{"compound": "ordered Sn0.25Si0.75O2", "space_group": "C2/m", "method": "r2SCAN", "Sn-site bond length averaged over the 6 nearest neighbours [Å]": 2.009}
{"compound": "MgSn4Se5", "space_group": "C2/m", "method": "HSE06", "Sn-site bond length averaged over the 6 nearest neighbours [Å]": 3.015}
{"compound": "SnBrI", "space_group": "C2/m", "method": "r2SCAN+rVV10", "Sn-site bond length averaged over the 6 nearest neighbours [Å]": 3.089}
{"compound": "PbSnO3 (lead metastannate)", "space_group": "C2/m", "method": "HSE06", "Sn-site bond length averaged over the 6 nearest neighbours [Å]": 2.080}
{"compound": "ordered SnS0.5Se0.5Te", "space_group": "Pm", "method": "r2SCAN+D3(BJ)", "Sn-site bond length averaged over the 6 nearest neighbours [Å]": 2.802}